formula; space group; functional; remark; Pugh's ratio B/G; longitudinal sound velocity [km s⁻¹]; transverse speed of sound [km s⁻¹]; mean sound velocity vm [km s⁻¹]; Debye temp. [K]; minimum phonon thermal conductivity [W/m-K]
CaCrLaO6V; Pc; r2SCAN+U; -; 1.96; 7.59; 4.18; 4.66; 618; 1.8
CuNTi3; Pm-3m; r2SCAN; metallic, and in good metals electrons carry most of the heat; 1.65; 7.75; 4.49; 4.98; 625; 1.7